formula & space group & system & method & remark & result \\
\hline
Cl$_{5}$KNa$_{4}$ & Immm & - & PBEsol & - & Voigt–Reuss–Hill shear modulus 13.42 GPa; VRH-averaged elastic modulus E 33.84 GPa; ν (Hill average) 0.261; polycrystalline longitudinal sound velocity 4.388 km s⁻¹; polycrystalline shear wave velocity 2.496 km s⁻¹ \\
Co$_{3}$Ir & Imm2 & ε$_{biax}$ = +0.8% in the (001) plane & HSE06 & - & calculated VBM–CBM gap 0.0 eV \\
IrSr$_{2}$ & C2/m & - & HSE12s+SOC & - & calculated VBM–CBM gap 0.0 eV \\
Cl & Pbca & at 6 GPa & LDA & - & conduction-band effective mass 0.64 m0 \\
PdWS2Se2 & P-3m1 & - & r2SCAN+rVV10 & - & heat of formation -0.3 eV atom⁻¹ \\
Pb$_{4}$Se$_{2}$Sn$_{3}$Te$_{5}$ & R3m & ε$_{biax}$ = -2.25% in the (0001) plane & r²SCAN & - & a-axis lattice constant 4.396 Å; cell parameter along the c axis 79.47 Å; theoretical density 7.420 g/cm^3; ⟨d$_{NN}$⟩ 3.080 Å; shortest Sn–neighbor distance in the first coordination shell 2.944 Å; maximum first-shell bond length around tin 3.258 Å \\
Cd$_{4}$S$_{5}$Sn & I4/mmm & - & MACE-MPA-0 (machine-learned potential) & without LO-TO splitting & highest phonon wavenumber at q = 0 (without LO–TO splitting) 242 cm^-1 \\
Lu$_{2}$MoW & P4mm & - & WC & - & density of electronic states g(E) within roughly 0.2 eV on either side of the Fermi level 0.797 states/eV per atom; Fermi-surface average of v$_{F}$ 3.483 10⁵ m/s \\